## polar o-phase (Pca21) Hf$_{0.5}$Zr$_{0.5}$O$_2$ (010) film with 6 layers of metal ions and vacuum on both sides, polar axis c, Hf and Zr in alternate planes, 2×1 cell, bare, doped with 1 Si for Hf per 53 Å² cell, dopants in the outermost cation layer
r2SCAN+rVV10 results
remark: not checked against measurements
mean effective coordination number (ECoN) of Si: 4.0
average Si bond length: 1.639 angstrom
average Bader charge of Si: 3.21 e
mean per-bond change in bond vector at large distances from the dopants: 0.01 angstrom

## amorphous In-Ga oxide (In:Ga = 1:5), O atom (neighbours Ga at 1.89 Å (which has 4 O), Ga at 1.90 Å (4 O), Ga at 2.02 Å (4 O); 1.98 Å from the defect) at an O vacancy (charge 0; the missing O was bonded to 3 Ga; nearest metals Ga at 1.5 Å, Ga at 1.7 Å, Ga at 1.9 Å, Ga at 3.6 Å and Ga at 3.6 Å)
r2SCAN with half a core hole results
remark: such values missed their lab check; a learned potential made the glass
O K-edge absorption onset shift relative to the same atom without the defect: -0.19 eV
O K-edge XANES centroid shift (same atom, with defect minus without): 0.18 eV

## amorphous oxide of In and Zn in the atomic ratio 2:1, O atom (bonded to 4 In; 3.60 Å from the defect) at an O vacancy holding two H (charge +2; as one H on metal and a hydroxyl; the missing O was bonded to 4 In; nearest metals In at 1.9 Å, In at 2.4 Å, In at 2.5 Å, In at 2.9 Å and Zn at 3.5 Å)
r2SCAN results
remark: such values missed their lab check; a learned potential made the glass
¹⁷O NMR quadrupolar coupling parameter C_Q: -1.64 MHz
asymmetry parameter η of the electric field gradient tensor: 0.48

## (101) surface of α-cristobalite SiO$_2$ with 4.9 Q³ silanols/nm², band of the antisymmetric Si-O stretch of O bonded to two Si (one mode per cell) at the reacting site after the step O-SiMe3* + Si2Cl6 → O-Si(SiCl3)Cl2* + SiMe3Cl (earlier: SiMe3(NMe2) binds at O-H and loses NMe2 as HNMe2; SiCl3 = trichlorosilyl), 1.6 nm² supercell
r2SCAN+rVV10 results
remark: the product may have lower forms
⟨d⟩ of the stretching bonds: 1.619 angstrom
axial component of the bond's Cartesian interatomic force constant: 26.7 eV/Å²

## bare (010) surface of NiSi (space group Pnma, b < a and b < c), C atom (in C2H6Pt; bonded to 3 H and Pt, and to Ni of the surface) of reacted Pt(MeCp)Me3 (split into C2H6Pt (on Ni and Si), C6H7 (on Ni and Si) and CH3 (on Si)), adsorbed at a surface density of 0.89 × 10¹⁴ per cm²
r2SCAN on r2SCAN+rVV10 geometries results
remark: the thin slab distorts; the surface is metastable, as it has a lower form; other products may be lower
Bader atomic charge q(C) in the electronic ground state: -0.25 e
Bader charge of C with the core hole (hole charge included): -1.12 e
core-hole-induced increase in the adsorbate's Bader electron count (overestimates CT): 0.81

## NiAl (Pm-3m), in tension along [210], other stresses relaxed
RPBE results
true tensile stress σ at ε = 1%: 1.29 GPa
true tensile stress σ at ε = 2.5%: 2.93 GPa
true tensile stress σ at ε = 5%: 5.14 GPa
true tensile stress σ at ε = 7.5%: 6.88 GPa
true tensile stress σ at ε = 10%: 8.27 GPa
true tensile stress σ at ε = 12.5%: 9.46 GPa

## a single W adatom on monolayer h-BN under 1.5% of biaxial tension
HSE06//r2SCAN+rVV10 results
remark: the same calculation in r2SCAN+rVV10 missed its lab check on barriers; functionals disagree on its spin
E$_d$ (hopping, easiest direction): 0.009 eV

## the gas-phase ion-pair formation e⁻ + Te(NH2)(OtBu) → Te(OtBu)⁺ + NH2⁻ + e⁻
ωB97M-V//ωB97X-D3(BJ) results
remark: not checked against measurements
thermochemical threshold E$_{th}$(0 K): 9.68 eV

## a shorted capacitor of monoclinic (P21/c) Hf0.5Zr0.5O2 (001) between Ir(110) electrodes, 8 cation planes thick, ordered alloy, clamped to the polar phase's lattice, twofold axis a along the polar phase's long axis, fcc Ir strained to fit the film, abrupt single-domain model, planes counted from an interface, mean of both sides
r2SCAN+rVV10 results
remark: not checked against measurements
layer-projected DOS at the Fermi energy, cation layer 1: 0.073 per eV per cation
layer-projected DOS at the Fermi energy, cation layer 2: 0.0040 per eV per cation
layer-projected DOS at the Fermi energy, cation layer 3: 0.00029 per eV per cation
layer-projected DOS at the Fermi energy, cation layer 4: 1.7e-05 per eV per cation

## polar orthorhombic (Pca21) HfO2 with Y on 6.25% of the cation sites and V on 6.25% of the cation sites, stress-free, one quasi-random Hf28Y2V2O64 cell, single domain, axis 1 the long one and 3 along the polarization as counted from fluorite
r2SCAN+rVV10 results
remark: functionals disagree widely
e33 (clamped-ion): 0.59 C m⁻²
internal-relaxation part of the piezoelectric stress coefficient e33: -1.81 C m⁻²

## the reaction Cu(hfac)(cod)* → Cu(cyclo[CCH2CH2CHCHCH2CH2CH])(hfac)* + H* on Al-terminated θ-CuAl2(001) precovered with 3.8 CH3 per nm², 1.83 nm² cell, cod: 1,5-cyclooctadiene, hfac: hexafluoroacetylacetonate
optB88-vdW//rev-vdW-DF2 results
remark: the same calculation in rev-vdW-DF2 missed its lab check on clean surfaces' barriers; the surface itself rearranges; a bond is so stretched that an adsorbate may be little more than its pieces; an adsorbed state may be short-lived; it may split as it lands; the search may have missed a lower arrangement of the layer; the barrier may be too low, as DFT didn't follow the whole path
forward barrier E$_a$,fwd, referenced to the adsorbed reactant: 1.40 eV

## initially bare c-TaN(100), with 10.4 N per nm² each exchanged for 2 O, reaction N(surface) + O2(g) → 2 O(surface) + 1/2 N2(g), surface unit cell of 0.77 nm²
RPBE//r2SCAN+rVV10 results
remark: not checked against measurements; a rebuilt layer, which a real surface needn't reach; r2SCAN+rVV10's magnetism here may be an artefact; the slab may be too thin; the starting surface has a lower form
average reaction energy from zero to this coverage: -6.22 eV

## aqueous complexation reaction [Fe(NH$_2$OH)(H$_2$O)$_5$]2+ + NH$_2$OH = [Fe(NH$_2$OH)$_2$(H$_2$O)$_4$]2+ + H$_2$O, ligand, in any protonation state: hydroxylamine
ωB97M-V/SMD//B3LYP-D4 with no outer waters results
remark: this method missed its lab check; the method's mean absolute error on like measurements is 9.3 log units
lg K for complex formation at 25 °C: 2.8
ΔG° of reaction at 25 °C: -15.8 kJ/mol

## unterminated 4H-SiC(11$\bar{2}$0) surface, reacted EtOH (split into C2H5O (on Si) and H (on C)), adsorbed at a surface density of 0.93 × 10¹⁴ per cm²
r2SCAN on r2SCAN+rVV10 geometries results
remark: other products may be lower
change in the vacuum energy level from the adsorbate-free to the adsorbate-covered surface: -0.38 eV

## surface reaction TiI4* + SiI3* → TiI3* + SiI4* on the Si-terminated TiSi(210) surface (axes b < c < a)
rev-vdW-DF2 results
remark: further bonds break past the saddle
d$_{TS}$(I-Si), forming bond: 3.63 angstrom
rigid-slab imaginary frequency at the first-order saddle point, given as a positive number: 25 1/cm
net adsorbate charge at the transition state from Bader analysis: -1.57 e
ZPVE correction to the forward barrier height: -0.01 eV

## gas-phase ion-pair formation e⁻ + LaEt2(OH) → LaEt2⁺ + OH⁻ + e⁻
ωB97M-V//ωB97X-D3(BJ) results
remark: not checked against measurements
thermochemical threshold E$_{th}$(0 K): 8.32 eV

## MoF$_6$* on rutile SnO$_2$(110) fluorinated with 4.7 on-top and 4.7 bridging F per nm², 0.78 intact molecules per nm²
r2SCAN+rVV10 results
E$_{def}$(surface): 0.01 eV
ΔE$_{def}$ of the adsorbate: 0.01 eV
interaction energy of the strained adsorbate and surface in the distortion/interaction analysis: -0.41 eV
nonlocal dispersion component of E$_{ads}$: -0.26 eV

## amorphous MgSiO$_3$ with one added Ir atom, charge state +1, E$_F$ at midgap, averaged over the lowest-energy site of each cell
PBEsol on r2SCAN geometries results
remark: not checked against measurements; a learned potential made the glass; the glass settled further in some cells
dissolution energy relative to bulk Ir: 4.84 eV
dissolution energy with respect to a free Ir atom: -3.53 eV

## aluminum monophosphide (F$\bar{4}$3m, #216), Zn on Al's site at the P core of the 30° Shockley partial, Burgers vector 1/6⟨112⟩, line along ⟨110⟩, glide plane (111), core structure: glide set, with its core atoms paired along the line, one defect per 15.5 Å of line
r2SCAN results
Zn nearest-neighbour distance at the dislocation core (q = -1): 2.38 angstrom
Löwdin charge on Zn at the dislocation core in charge state -1: 1.27 e
distance of the lowest-energy site from the dislocation core centre, charge state -1: 1.8 angstrom
excess Voronoi volume of its most stable site in the clean dislocation core, for charge state -1: 8.7 %

## monoclinic ZrO2 (P21/c), vanadium (V, which isn't a vacancy) on Zr's site, charge -2, spin 3/2, about C1 symmetry, nucleus: Zr with 7 O at 2.03 to 2.28 Å, 3.14 Å from the atom with the most spin
DD-PBE0 on HSE06 geometries results
remark: not checked against measurements
⁹¹Zr quadrupole coupling constant C$_Q$: -24.4 MHz

## bulk MnCl$_2$ crystal (R-3m), etch reaction MnCl2(s) + THF(g) → MnCl2(THF)(g)
RPBE//r2SCAN+rVV10 results
remark: only r2SCAN+rVV10 has a lab check's verdict
energy change of the overall reaction per etched atom: 0.27 eV

## Al$_3$Hf (I4/mmm, #139), free-standing 2.96 nm thick (101) film, tI8 D0₂₂ lattice, 33-layer slab cut 0.90 Å above the next Al layer, Al termination top and bottom, at 300 K, current parallel to [010]
r2SCAN results
remark: not checked against measurements; partly reconstructed from the ideal cut
ballistic-limit G/W (chemical potential shift Δμ = -0.2 eV): 18.5 G₀/nm
ballistic-limit G/W (chemical potential shift Δμ = -0.1 eV): 17.4 G₀/nm
ballistic-limit G/W (chemical potential shift Δμ = +0.1 eV): 14.9 G₀/nm
ballistic-limit G/W (chemical potential shift Δμ = +0.2 eV): 14.1 G₀/nm

## LiF (100) surface, reaction Li(OiPr)* → Li vacancy + Li(OiPr)(g) at a top Li atom (originally bonded to 5 F), surface unit cell of 1.18 nm²
ωB97M-V//r2SCAN+rVV10 results
remark: not checked against measurements
etch product desorption energy: 3.81 eV

## Ti-N cleavage by aqueous H$_2$PO$_4$⁻ etchant on surface-oxidized Ti nitride (surface cluster model Ti(OH)$_3$-NHTi(OH)$_3$), microsolvated by 3 additional H2O, etchant at 1 M, associative route (new group binds the metal first), not the lowest identified
LC-ωPBE-D3(BJ)/SMD//B3LYP-D4 results
remark: this method missed its lab check; the metal has fewer neighbors than in many solids, so may react far more easily than its film; the metal may hold too few waters; ωB97M-V's barriers on metals are below measured ones; forms with a further bridge, which can be much lower, were left out
Δ‡G at 25 °C (greatest increase from the reactants or any preceding local minimum): 51.0 kJ/mol